RuScZr [Cmcm]; r²SCAN; Zr–Ru nearest-neighbor distance: 2.62 Å; Sc–Ru nearest-neighbor distance: 2.73 Å
Ca2P3Pt7Y [I-4m2]; r²SCAN; Pt–P nearest-neighbor distance: 2.29 Å; Y–Pt nearest-neighbor distance: 2.89 Å; Ca–P nearest-neighbor distance: 3.02 Å
Bi2FeO6Pd [P21/c]; r²SCAN+U; Fe–O nearest-neighbor distance: 1.99 Å; Pd–O nearest-neighbor distance: 2.02 Å; Bi–O nearest-neighbor distance: 2.30 Å
AgPd12Sn3 [P4/mmm]; r²SCAN; Pd–Sn nearest-neighbor distance: 2.77 Å; dNN(Pd–Pd): 2.81 Å; Pd–Ag nearest-neighbor distance: 2.82 Å